Calculated properties

hybrid DFT (HSE06) run on stibnite Sb2S3 [Pnma], La on Sb's site, on the 4c site with 6 S neighbours at a mean 2.84 Å (remark: this charge state isn't settled) finished: shortest La–S separation, defect charge +2 = 2.85 angstrom, displacement of La from the lattice site in charge state +2 = 0.75 angstrom, shortest La–S separation, defect charge 0 = 2.88 angstrom, displacement of La from the lattice site in charge state 0 = 0.53 angstrom, shortest La–S separation, defect charge -2 = 2.87 angstrom, displacement of La from the lattice site in charge state -2 = 0.58 angstrom